DFT results

RPBE on rescaled rev-vdW-DF2 geometries predicts that H in a subsurface interstitial site of TiN(100) (1.4 H/nm², most stable site at depth ≤ 2.15 Å) (remark: the same calculation in rev-vdW-DF2 missed its lab check on pure metals) has an absorption energy (H taken from gaseous ½ H2, negative if exothermic) of 2.03 eV.